Simulation summary

| compound | space group | system | theory | net magnetization [μ_B/atom] |
|---|---|---|---|---|
| HfCoNiSi2 | I-4m2 | - | DFT-PBEsol | 0.09 |
| trirutile NiTa2O6 | - | collinear AFM, moments changing sign from one (001) plane to the next | PBEsol+U | 0.00 |